DFT results

RPBE ΔSCF on r2SCAN+rVV10 geometries predicts that a C atom (bonded to 3 H and O) of gaseous methoxo(methyl)bis(methylcyclopentadienyl)hafnium (Hf(MeCp)2Me(OMe)) (in the isolated-molecule limit) (remark: its lab check passed, but lacked some of these elements) has a core-level C 1s binding energy (from the vacuum level, calibrated to one measured line) of 291.62 eV and a core-level C 1s binding-energy shift (relative to C bonded to 4 H in gaseous CH4) of 0.78 eV.
ωB97M-V/SMD//B3LYP-D4 gives GeH(SiH<sub>3</sub>)<sub>2</sub>-H(aq) (bond at the dash intact, prior to any attack) a Ge-H Wiberg bond order (bond to the leaving group) of 0.97, an intrinsic atomic orbital charge on the central Ge of 0.05 e, an intrinsic atomic orbital charge on the leaving H of -0.07 e, a HOMO energy of -9.633 eV and a LUMO energy (may be a diffuse state) of 1.108 eV.
rev-vdW-DF2//r2SCAN+rVV10 gives the reaction O-[C3H9Si]* + MoO2Cl2 → O-MoO2Cl* + [C3H9Si]Cl at a full inhibitor layer of (dimethylamino)trimethylsilane (bound by SiMe3(NMe2) + H* → SiC3H9* + C2H7N; 2.8 per nm²), less one molecule per cell, on a-SiO<sub>2</sub> (4.1 OH/nm²) (simulation cell cross-section 1.45 nm²) (remark: not checked against measurements; one patch of a glass that a learned potential made; the slab has a lower form) a transition-state energy (relative to the separated reactants) of 1.13 eV, an activation barrier (from the adsorbed state) of 1.48 eV, a reaction energy (from the separated reactants to the adsorbed products) of -0.17 eV and a reaction energy (from the separated reactants to the separated products) of 0.35 eV.
rev-vdW-DF2 with HSE06 band edges gives a titanium substitutional on yttrium in rhombohedral FOY (Δμ<sub>i</sub> = 0 for all elements, relative to the elemental phases) (remark: not checked against measurements) a formation energy with Fermi level in mid gap of 2.24 eV and a most stable charge with Fermi level in mid gap of 1 e.